{"formula": "hexagonal Sr₅V₃O₁₂I(10-11) surface", "sg": "P6₃/m", "xc": "DFT-r2SCAN", "surface energy per unit area [J/m²]": 0.54}